Simulation summary

Hf2CoPt3Si4 (space group P-4m2) (+4.5% biaxial strain in the (001) plane) was studied in LDA, where its net magnetic moment μ equals 0.1 μ_B/atom.

orthorhombic YScAl$_{2}$N$_{4}$ (space group Pmm2, No. 25) (ε_[100] = -3%, uniaxial) was studied in PBE, where its theoretical lowest direct bandgap equals 0.839 eV.

monoclinic InAl$_{3}$P$_{2}$As$_{2}$ (space group Pm, No. 6) ((001) in-plane biaxial strain of +2.4%) was studied in PBE (remark: without LO-TO splitting), where its maximum zone-center phonon frequency (no LO-TO splitting) equals 378 cm-1.

Within PBE, an ultrathin sheet of Cr$_{3}$CoS$_{4}$Br$_{4}$ is found to have a net magnetic moment μ of 0.8 μ_B/atom.

Ge3C (space group Cm) was studied in PET-OMat-S (machine-learned potential), where its lowest optical-branch frequency at the BZ center (negative for an imaginary mode) equals 62.42 cm-1.

Within PET-MAD-S 1.6 (machine-learned potential), orthorhombic KNa$_{5}$S$_{6}$ (space group Amm2, No. 38) is found to have an incompressibility of 26 GPa.

Within r2SCAN, trigonal HfNb$_{5}$CN$_{5}$ (space group P3m1, No. 156) (at 4 GPa) is found to have an average volume per atom of 11 Å³ per atom.

rhombohedral Ag$_{2}$MnCr$_{3}$O$_{8}$ (space group R3m, No. 160) was studied in PBE+U, where its ΔH$_{f}$ equals -1.7 eV per atom.

In2PAs (space group P3m1) was studied in MACE-MPA-0 (machine-learned potential), where its average volume per atom equals 28 Å³ per atom.

Within r2SCAN, monoclinic iodine pentoxide (space group P2$_{1}$/c, No. 14) is found to have a shortest bond length from O to its first coordination sphere of 1.775 Å and a longest center-to-vertex distance in the O coordination polyhedron of 1.976 Å.

Within PBEsol, V3Mn3Pb2 (space group Pm) is found to have an average volume per atom of 15 Å³ per atom.

half-Heusler MgCuBi ((110)-plane biaxial strain: +2.25%, cell clamped out of plane) was studied in PBEsol (remark: without LO-TO splitting), where its maximum zone-center phonon frequency (no LO-TO splitting) equals 183 cm-1.